Simulation summary

| crystal | symmetry | case | theory | elastic strain energy [meV atom⁻¹] | σ_uniaxial (tensile > 0) [GPa] |
|---|---|---|---|---|---|
| alpha-germanium(II) telluride | R3m | +1% strain applied along the [11-20] axis | DFT-PBEsol | 0.595 | 0.763 |